Simulation summary

* monoclinic AgNi3Pt2Rh3 (#8): HSE E_f -0.07 eV per atom
* tetragonal BiOS2Te (#129): r²SCAN+rVV10 E_f -0.60 eV per atom
* tetragonal Al5Co (#140), neutral Al-on-Co antisite defect (AlCo), 24-atom cell: SCAN density of states within about 0.4 eV of the Fermi energy 0.335 states/eV per atom
* monoclinic CsSe2V (001) (#15), 5.3 Å film: SevenNet-l3i5 (machine-learned potential) surface energy σ 0.38 J/m2